GeK2MgS4 [#121] was studied in LDA, where its effective mass of electrons equals 0.68 m_e.
VMoWS4 [Cm] was studied in r2SCAN (remark: not the ground state), where its average distance between Mo and its 6 nearest neighbours equals 2.485 Å and its average distance between W and its 6 nearest neighbours equals 2.473 Å.
Within r2SCAN, ordered K1.5Li0.5O [#72] is found to have a computed direct band gap of 2.321 eV.
Within r2SCAN, BaO6Sc2Sn [#146] (lattice fixed to that of Sc2PbSnO6) is found to have a mean distance to the closest neighbouring atom of 2.100 Å and a mean bond length between the Ba site and its 6 nearest neighbours of 2.718 Å.
Cu2Pd3W [#123] was studied in EAM (force field) (remark: doubtful: it relaxed to a cell whose proportions differ from the given one's by over 8%), where its volume per atom equals 14.6 A^3/atom.
Within r2SCAN, Ag2HgLaSi [#107] (remark: without LO-TO splitting) is found to have a top zone-centre optical mode of 280 cm^-1.
Within r2SCAN, IrMoV2 [#225] is found to have a min. optical phonon freq. at Γ (imag. as negative) of 137.6 cm^-1, a λ_e-ph of 0.923 and an electronic MFP λ_e (T = 300 K) of 1.988 nm.
SrO2 [Cmcm] (+2.25% uniaxial strain along [001]) was studied in GW (G₀W₀@HSE06), where its computed direct band gap equals 6.273 eV.
BrTeTl3 [#12] (lattice fixed to that of Tl3TeCl) was studied in r²SCAN+rVV10, where its mean distance to the closest neighbouring atom equals 3.183 Å and its mean bond length between the Br site and its 5 nearest neighbours equals 3.279 Å.
WAg5 [R32] was studied in HSE06 (remark: doubtful: it includes the strain energy of another functional's geometry), where its E_f equals 0.73 eV/atom.
Within HSE06, BaO4PbSn [#63] is found to have a volume per atom of 15.7 A^3/atom.
Hf3Mg3Ni5Pd [#35] was studied in SevenNet-l3i5 (machine-learned potential), where its polycrystalline transverse sound velocity equals 2.096 km s⁻¹ and its Debye temperature from elastic constants equals 277.0 K.
Within HSE06, AlAs2In5P4 [#156] (biaxial ε_∥ = +2.4%, (0001) plane) is found to have a volume per atom of 26.6 A^3/atom.
ordered BeS0.5Se0.5 [#122] (under an applied pressure of 15 GPa) was studied in PBEsol (remark: without LO-TO splitting), where its top zone-centre optical mode equals 728 cm^-1.
Pt7Cu [Fm-3m] was studied in PBEsol (remark: doubtful), where its D(E) averaged from about 0.2 eV below to about 0.2 eV above E_F equals 1.260 states/eV per atom.
fluorite-type PtSn2 (+2.4% (110) biaxial strain, out-of-plane dimension fixed) was studied in SCAN, where its D(E) averaged from about 0.2 eV below to about 0.2 eV above E_F equals 0.329 states/eV per atom and its average Fermi velocity equals 8.927 10⁵ m/s.